DFT results

- ZnWO4 (space group P2/c), La substituting for W, 1 in 4: r²SCAN unit-cell parameter a 4.855 Å, length of lattice vector b 5.633 Å, c-axis lattice parameter 5.267 Å, average of the 6 shortest interatomic distances from the doping site 2.407 Å, change in average atomic volume 9.115 %
- rhombohedral H6Li4Ru (space group R-3c): r²SCAN unit-cell parameter a 8.103 Å, c-axis lattice parameter 9.876 Å
- tetragonal GaPtSi (space group P4/nmm): r²SCAN unit-cell parameter a 4.126 Å, c-axis lattice parameter 5.862 Å, crystal density 9.746 g/cm^3, average nearest-neighbor distance 2.504 Å, minimum nearest-neighbour distance 2.445 Å
- MgZnS2 (space group P-4m2), Ga substituting for Mg, 1 in 8: r²SCAN unit-cell parameter a 3.903 Å, c-axis lattice parameter 5.573 Å, average of the 4 shortest interatomic distances from the doping site 2.490 Å, change in average atomic volume 0.609 %
- Ti3FeN (space group Cmcm), P substituting for N, 1 in 6: r²SCAN unit-cell parameter a 3.051 Å, length of lattice vector b 10.37 Å, c-axis lattice parameter 8.221 Å, average of the 6 shortest interatomic distances from the doping site 2.320 Å, change in average atomic volume 3.740 %
- trigonal Al2C3N3Ti8 (space group P3m1): r²SCAN unit-cell parameter a 3.027 Å, c-axis lattice parameter 23.47 Å
- rock-salt YN (space group Fm-3m), Se substituting for N, 1 in 27: r²SCAN unit-cell parameter a 4.930 Å, average of the 6 shortest interatomic distances from the doping site 2.660 Å, change in average atomic volume 2.084 %
- orthorhombic As2Ga5P3 (space group Imm2): r²SCAN unit-cell parameter a 3.917 Å, length of lattice vector b 19.58 Å, c-axis lattice parameter 5.530 Å
- triclinic MoNbSe8Ti2 (space group P1), Sb substitutional on Se (Sb_Se) (site 1 of 4), 1 in 32: rVV10 unit-cell parameter a 3.472 Å, length of lattice vector b 6.031 Å, c-axis lattice parameter 13.59 Å, average of the 3 shortest interatomic distances from the doping site 2.805 Å, change in average atomic volume 1.664 %
- Ba2TeH2 (space group I4/mmm): HSE unit-cell parameter a 4.385 Å, c-axis lattice parameter 13.93 Å, crystal density 5.011 g/cm^3, average nearest-neighbor distance 2.865 Å, mean bond length at the Te site for 20-fold coordination 3.994 Å
- orthorhombic AlAs8Ga7 (space group Fmm2): r²SCAN unit-cell parameter a 8.024 Å, length of lattice vector b 16.03 Å, c-axis lattice parameter 11.32 Å
- monoclinic S5Sc4Se (space group C2/m): GGA-PBEsol unit-cell parameter a 15.98 Å, length of lattice vector b 3.681 Å, c-axis lattice parameter 7.557 Å, lattice angle β of the conventional cell 105.7 degrees
- rhombohedral AsNi2O6Sc (space group R3), Cd substitutional on Sc (Cd_Sc), 1 in 4: r²SCAN unit-cell parameter a 5.039 Å, c-axis lattice parameter 13.77 Å, average of the 6 shortest interatomic distances from the doping site 2.262 Å, change in average atomic volume 0.673 %
- orthorhombic CsCuSe3Zr (space group Cmcm), Br substitutional on Se (Br_Se) (6-fold site), 1 in 18: r²SCAN unit-cell parameter a 3.940 Å, length of lattice vector b 16.11 Å, c-axis lattice parameter 10.28 Å, avg. dopant–NN distance 2.637 Å, change in average atomic volume 0.468 %
- tetragonal Mn3Si4 (space group I4/mmm), In substitutional on Si (In_Si) (next to 8 Mn and 6 Si), 1 in 20: GGA-PBEsol unit-cell parameter a 2.903 Å, c-axis lattice parameter 18.53 Å, average of the 14 shortest interatomic distances from the doping site 2.699 Å, change in average atomic volume 2.791 %
- tetragonal NiV7 (space group I4/mmm), Mn substitutional on Ni (Mn_Ni), 1 in 4: r²SCAN unit-cell parameter a 4.165 Å, c-axis lattice parameter 11.81 Å, average of the 8 shortest interatomic distances from the doping site 2.509 Å, change in average atomic volume -0.106 %
- tetragonal AuK5O2Pt (space group P4/mmm): r²SCAN unit-cell parameter a 5.278 Å, c-axis lattice parameter 9.121 Å
- orthorhombic BGaNP (space group Pmc2_1): r²SCAN unit-cell parameter a 3.231 Å, length of lattice vector b 5.682 Å, c-axis lattice parameter 5.146 Å
- orthorhombic Ba5Ge2Sn (space group Fmmm), Si substitutional on Ge (Si_Ge), 1 in 8: r²SCAN unit-cell parameter a 12.35 Å, length of lattice vector b 12.34 Å, c-axis lattice parameter 16.88 Å, avg. dopant–NN distance 2.559 Å, change in average atomic volume -0.008 %
- monoclinic Cu3KSe2 (space group C2/m), Zn substitutional on Cu (Zn_Cu) (9-fold site), 1 in 18: r²SCAN unit-cell parameter a 15.19 Å, length of lattice vector b 3.960 Å, c-axis lattice parameter 8.549 Å, average of the 9 shortest interatomic distances from the doping site 2.712 Å, change in average atomic volume 1.007 %
- Co2NiAl (space group P4/mmm): GGA-PBEsol unit-cell parameter a 3.449 Å, c-axis lattice parameter 3.690 Å
- monoclinic Mn2Se3V (space group Pm), Cr substitutional on Mn (Cr_Mn) (8-fold site), 1 in 8: rVV10 unit-cell parameter a 7.097 Å, length of lattice vector b 3.552 Å, c-axis lattice parameter 9.787 Å, average of the 8 shortest interatomic distances from the doping site 2.583 Å, change in average atomic volume -0.704 %
- rock-salt barium oxide (space group Fm-3m), H substitutional on O (H_O), 1 in 16: r²SCAN unit-cell parameter a 5.546 Å, average of the 6 shortest interatomic distances from the doping site 2.877 Å, change in average atomic volume 0.111 %
- Y3Pd12Ag (space group P4/mmm): r²SCAN unit-cell parameter a 4.075 Å, c-axis lattice parameter 16.16 Å